DFT results

BaSrIrO₄ in I4mm, no. 107 / MACE-MPA-0 (machine-learned potential) / elastic constant C44: 41.65 GPa / polycrystalline Poisson's ratio ν (Hill average): 0.318 / longitudinal sound speed in the polycrystalline material: 4.824 km s⁻¹ / polycrystalline transverse sound velocity: 2.493 km s⁻¹ / θD from the mean sound velocity: 336.1 K